Computed values

At the HISS level, C interstitial (C_i) near the interface, nitrided SiO2 on 4H-SiC polar faces (1.8 Å into the amorphous SiO2 from interface 1, the Si face, (0001), of 4H-SiC against nitrided SiO2, bonded to 1 C + 1 H at charge +2, bonded to 1 C + 2 Si at charge -2) (remark: one site in one model; a metastable level in HSE06; its rebonding leaves an atom further out short of a bond; the defect moves or rebonds away from this site; not converged with the cell's size; the same calculation in HSE06 missed its lab check) shows a transition level above valence band of 4H-SiC (+2/+1) of 0.91 eV.